Calculated properties

Zr2N2Te [P-3m1] by SCAN+rVV10 => DOS within ~0.2 eV of EF 0.112 states/eV per atom
Pd3Ba2O5 [Cmmm], under 10 GPa pressure by r2SCAN => DOS within ~0.2 eV of EF 0.493 states/eV per atom
PtBaSi3 [I4mm], -4.5% biaxial strain parallel to (001) by HSE06 => DOS within ~0.2 eV of EF 0.254 states/eV per atom, strain energy 52.92 meV/atom, average in-plane normal stress (+ tensile, − compressive) -10.40 GPa
La3O [P6_322] by PBEsol+U => DOS within ~0.2 eV of EF 1.188 states/eV per atom
Al4Ni3Ru2W [P4mm] by LDA => DOS within ~0.2 eV of EF 0.613 states/eV per atom
TaTiSTe3 [P3m1] by r2SCAN+rVV10 => DOS within ~0.2 eV of EF 0.614 states/eV per atom
Fe2CoGe [F-43m], +2% uniaxial strain along [001] by PBEsol => DOS within ~0.2 eV of EF 0.527 states/eV per atom, avg. Fermi velocity vF 3.512 10⁵ m/s, near-EF spin polarization 17.04 %, largest local spin magnetic moment μ_spin 2.675 μ_B, strain energy 1.659 meV/atom, longitudinal stress in uniaxial tension (+) or compression (−) 2.150 GPa
Mn7Pd3 [C2/m] by HSE06 => DOS within ~0.2 eV of EF 0.371 states/eV per atom, near-EF spin polarization -41.30 %, largest local spin magnetic moment μ_spin 4.090 μ_B
KLaTa2O6 [Fm-3m] by SCAN => DOS within ~0.2 eV of EF 0.282 states/eV per atom
Ga5As2Sb3 [R3m] by vdW-DF => DOS within ~0.2 eV of EF 0.049 states/eV per atom
V3B4 [Immm], at 2 GPa by PBEsol => DOS within ~0.2 eV of EF 0.401 states/eV per atom
Cu2CoMo [P4/mmm], at the lattice parameters of MoCoNi2 by PBEsol => DOS within ~0.2 eV of EF 1.577 states/eV per atom, avg. Fermi velocity vF 2.203 10⁵ m/s, largest local spin magnetic moment μ_spin 0.000 μ_B
Mn2InAl [P4/mmm] by HLE17 => DOS within ~0.2 eV of EF 0.765 states/eV per atom, avg. Fermi velocity vF 3.385 10⁵ m/s, near-EF spin polarization -66.09 %
Sc4P3S [Cmmm], +1.6% biaxial strain parallel to (100) by TM => DOS within ~0.2 eV of EF 0.224 states/eV per atom
ThSi2-type yttrium disilicide by LDA => DOS within ~0.2 eV of EF 0.405 states/eV per atom
In2ZnTa [P4/mmm] by MS2 => DOS within ~0.2 eV of EF 0.648 states/eV per atom, avg. Fermi velocity vF 5.023 10⁵ m/s